First-principles data

r²SCAN+rVV10 run on orthorhombic TiSi(001)/tetragonal HgCdTe2(100) [zincblende (110)] stack finished: shortest distance across = 2.66 Å, interface dipole = -0.39 eV
HSE06 + SOC run on In0.1875Ga0.8125P/In0.125Al0.875As heterojunction, pseudomorphic on GaAs(001) finished: electron barrier from the first layer into the second = -0.037 eV, hole barrier from the first layer into the second = 0.058 eV, calculated first layer's gap = 1.849 eV, calculated second layer's gap = 1.869 eV